Calculated properties

We ran DFT-PBEsol on the band of the rock of CH3 bonded to two Al (mixed with the Si-O stretch of OH bonded to Al and Si; the higher in wavenumber of 2 such; one mode per cell) at the reacting site after the step O-SiMe3* + Al2Me6 → O-Al2Me5* + SiMe4 (earlier: SiMe3(NMe2) binds at O-H and loses NMe2 as HNMe2) on α-cristobalite SiO2(101) surface with 4.9 single silanol groups per nm² (1.6 nm² cell) (remark: such values missed their lab check in r2SCAN+rVV10; the product may have lower forms) and found that its harmonic vibrational wavenumber ν̃ is 825 1/cm.